At the DFT-PBEsol level, LiGaGe (F-43m) shows a density of electronic states g(E) within roughly 0.2 eV on either side of the Fermi level of 0.032 states/eV per atom. According to DFT-PBEsol, Y$_3$AuAl$_3$Ge$_2$ (#189) has a density of electronic states g(E) within roughly 0.2 eV on either side of the Fermi level of 0.477 states/eV per atom, a Voigt–Reuss–Hill shear modulus of 47.75 GPa, a VRH-averaged elastic modulus E of 121.9 GPa, a C$_{11}$ of 130.6 GPa, a C$_{12}$ of 71.83 GPa and a C$_{13}$ of 60.38 GPa. At the DFT-r2SCAN level, Sr$_2$ScLaIr (#123) shows a density of electronic states g(E) within roughly 0.2 eV on either side of the Fermi level of 1.237 states/eV per atom, a direction-averaged ω$_p$ of 2.409 eV, a ħω_p,ab of 2.485 eV, a Drude plasma frequency for light polarized along c of 2.249 eV, a ρ$_{0λ}$ averaged over transport directions of 28.45 10⁻¹⁶ Ω m² and an in-plane ρ$_0$ × λ (⊥ c) of 26.93 10⁻¹⁶ Ω m². At the mBEEF level, YV$_2$Al$_4$ (#139) shows a density of electronic states g(E) within roughly 0.2 eV on either side of the Fermi level of 0.550 states/eV per atom. At the WC level, WGe$_2$ (#139) (+1.5% uniaxial strain along [100]) shows a density of electronic states g(E) within roughly 0.2 eV on either side of the Fermi level of 0.277 states/eV per atom and a ⟨v$_F$⟩ of 4.436 10⁵ m/s. According to DFT-r2SCAN, VCu (#51) (on the lattice of VPt) has a density of electronic states g(E) within roughly 0.2 eV on either side of the Fermi level of 1.012 states/eV per atom, a ⟨v$_F$⟩ of 2.746 10⁵ m/s, a direction-averaged ω$_p$ of 4.170 eV and a ρ$_{0λ}$ averaged over transport directions of 9.008 10⁻¹⁶ Ω m². At the DFT-PBEsol level, Pt5Au (P4/mmm) (+1.2% biaxial strain in the (001) plane) shows a density of electronic states g(E) within roughly 0.2 eV on either side of the Fermi level of 1.477 states/eV per atom, a strain energy E$_s$ of 2.395 meV per atom and a half-trace of the in-plane stress tensor (compression negative) of 1.999 GPa. At the DFT-HSE06 level, TaAu$_3$ (#139) shows a density of electronic states g(E) within roughly 0.2 eV on either side of the Fermi level of 0.301 states/eV per atom and a ⟨v$_F$⟩ of 6.472 10⁵ m/s. According to PBEsol+SOC, TiCu$_2$Al (#123) has a density of electronic states g(E) within roughly 0.2 eV on either side of the Fermi level of 0.834 states/eV per atom and a ⟨v$_F$⟩ of 3.224 10⁵ m/s. At the DFT-r2SCAN level, FeCuZn$_6$ (#123) (remark: not the ground state) shows a density of electronic states g(E) within roughly 0.2 eV on either side of the Fermi level of 0.345 states/eV per atom, a spin polarization near E$_F$ of -38.91 % and a maximum spin magnetic moment on a single atom of 2.532 μ_B. According to WC, YScCuIn (#216) has a density of electronic states g(E) within roughly 0.2 eV on either side of the Fermi level of 0.890 states/eV per atom and a ⟨v$_F$⟩ of 2.107 10⁵ m/s. At the PBEsol+SOC level, TiNbVW (#216) (+1.5% biaxial strain in the (001) plane, other dimensions held) shows a density of electronic states g(E) within roughly 0.2 eV on either side of the Fermi level of 1.748 states/eV per atom and a ⟨v$_F$⟩ of 3.603 10⁵ m/s. According to DFT-r2SCAN, Sb$_3$Te$_2$ (#166) has a density of electronic states g(E) within roughly 0.2 eV on either side of the Fermi level of 0.531 states/eV per atom. At the rMS-RPBEl level, TaAlW$_2$ (#225) shows a density of electronic states g(E) within roughly 0.2 eV on either side of the Fermi level of 0.933 states/eV per atom and a ⟨v$_F$⟩ of 4.320 10⁵ m/s. At the DFT-HSE06 level, VTa$_5$Pt$_2$ (#115) shows a density of electronic states g(E) within roughly 0.2 eV on either side of the Fermi level of 0.526 states/eV per atom, a spin polarization near E$_F$ of 10.13 % and a maximum spin magnetic moment on a single atom of 1.613 μ_B. At the MS-PBEl level, In$_4$NP$_2$Sb (#156) shows a density of electronic states g(E) within roughly 0.2 eV on either side of the Fermi level of 0.103 states/eV per atom.